DFT results

* I4/mcm CuAl2(101) on Pnma NiSi(111): r²SCAN+rVV10 work per unit area to separate the interface into two free surfaces 3.11 J/m2, shortest distance across the interface 2.27 Å, work function difference (CuAl2 minus NiSi) 0.22 eV
* cubic YIr2(110)/η′-Cu6Sn5(001) stack: r²SCAN+rVV10 work per unit area to separate the interface into two free surfaces 3.18 J/m2, shortest distance across the interface 2.50 Å, work function difference (YIr2 minus Cu6Sn5) 0.00 eV
* cubic TmAu(100)/orthorhombic Ir2Si(100) stack: r²SCAN+rVV10 work per unit area to separate the interface into two free surfaces 4.96 J/m2, shortest distance across the interface 2.64 Å, work function difference (TmAu minus Ir2Si) -0.94 eV
* hexagonal Zr(0001)/hexagonal perovskite Ba5Nb4O15(0001) stack: r²SCAN+rVV10 (remark: this method failed a lab check: work of separation) work per unit area to separate the interface into two free surfaces 2.36 J/m2
* fcc Cu(111)/hexagonal Ta5N6(0001) stack: r²SCAN+rVV10 work per unit area to separate the interface into two free surfaces 2.71 J/m2, shortest distance across the interface 2.68 Å, work function difference (Cu minus Ta5N6) 0.81 eV
* rhombohedral Ga7Te10(01-12)/cubic BeS(110) stack: r²SCAN+rVV10 work per unit area to separate the interface into two free surfaces 0.29 J/m2, shortest distance across the interface 2.45 Å, interface dipole potential step ΔV 0.07 eV
* β′-NbRu(101)/cubic KMgF3(100) stack: r²SCAN+rVV10 (remark: this method failed a lab check: work of separation) work per unit area to separate the interface into two free surfaces 0.84 J/m2
* cubic La(100)/monoclinic HfZrO4(001) [ferroelectric hafnia (100)] stack: r²SCAN+rVV10 (remark: this method failed a lab check: work of separation) work per unit area to separate the interface into two free surfaces 2.33 J/m2
* monoclinic SrSiO3(10-1)/trigonal CaMg2N2(10-11) stack: r²SCAN+rVV10 work per unit area to separate the interface into two free surfaces 0.69 J/m2, shortest distance across the interface 2.18 Å, interface dipole potential step ΔV -0.01 eV
* cubic RbCaF3(100)/cubic AgSbF6(100) stack: r²SCAN+rVV10 work per unit area to separate the interface into two free surfaces 0.80 J/m2, shortest distance across the interface 2.38 Å, interface dipole potential step ΔV -1.09 eV
* M-LiTa3O8(110)/rhombohedral GeTe(11-20) stack: r²SCAN+rVV10 work per unit area to separate the interface into two free surfaces 0.30 J/m2, shortest distance across the interface 2.06 Å, interface dipole potential step ΔV -1.06 eV
* orthorhombic RbO(011)/tetragonal Na2HgO2(001) stack: r²SCAN+rVV10 work per unit area to separate the interface into two free surfaces 0.24 J/m2, shortest distance across the interface 2.95 Å, interface dipole potential step ΔV -0.31 eV
* cubic YSe(100)/tetragonal BaNb7O9(001) stack: r²SCAN+rVV10 work per unit area to separate the interface into two free surfaces 2.01 J/m2, shortest distance across the interface 2.41 Å, work function difference (YSe minus BaNb7O9) -0.46 eV
* cubic La(111)/rhombohedral LaCuO2(01-12) stack: r²SCAN+rVV10 (remark: this method failed a lab check: work of separation) work per unit area to separate the interface into two free surfaces 1.53 J/m2
* Hf(0001) in contact with YF3(111): r²SCAN+rVV10 (remark: this method failed a lab check: a work of adhesion's change between two substrates) reversible work per unit area to separate the interface into two free surfaces 1.28 J/m2, interfacial work of adhesion (bounded above by 2γ of the metal) 1.28 J/m2, contact angle θ 114 °
* Ga(010) on VN(110) (rock salt structure): r²SCAN+rVV10 reversible work per unit area to separate the interface into two free surfaces 2.25 J/m2, interfacial work of adhesion (bounded above by 2γ of the metal) 2.25 J/m2, interlayer distance at the interface 1.82 Å
* hexagonal NbB2(11-20)/monoclinic HfO2(10-1) stack: r²SCAN+rVV10 (remark: this method failed a lab check: work of separation) work per unit area to separate the interface into two free surfaces 2.35 J/m2
* Fm-3m Ir(111) on Pbcm PbO(100): r²SCAN+rVV10 (remark: this method failed a lab check: work of separation) work per unit area to separate the interface into two free surfaces 1.22 J/m2
* orthorhombic Pt2Ge3(100)/tetragonal NaMgAs(101) stack: r²SCAN+rVV10 (remark: this method failed a lab check: work of separation) work per unit area to separate the interface into two free surfaces 1.23 J/m2
* cubic ScAl3(110)/monoclinic PaOBr3(001) stack: r²SCAN+rVV10 (remark: this method failed a lab check: work of separation) work per unit area to separate the interface into two free surfaces 0.59 J/m2
* CsCl-type NdHg(100)/tetragonal SnO(001) stack: r²SCAN+rVV10 (remark: this method failed a lab check: work of separation) work per unit area to separate the interface into two free surfaces 1.06 J/m2
* Ag(001) in contact with Nb2O5(110): r²SCAN+rVV10 (remark: this method failed a lab check: a work of adhesion's change between two substrates) reversible work per unit area to separate the interface into two free surfaces 0.76 J/m2, interfacial work of adhesion (bounded above by 2γ of the metal) 0.76 J/m2, contact angle θ 115 °
* W(110) in contact with LaOBr(001): r²SCAN+rVV10 (remark: this method failed a lab check: a work of adhesion's change between two substrates) reversible work per unit area to separate the interface into two free surfaces 0.49 J/m2, interfacial work of adhesion (bounded above by 2γ of the metal) 0.49 J/m2, contact angle θ 151 °
* bcc Na(110)/tetragonal MgF2(110) stack: r²SCAN+rVV10 (remark: this method failed a lab check: work of separation) work per unit area to separate the interface into two free surfaces 0.49 J/m2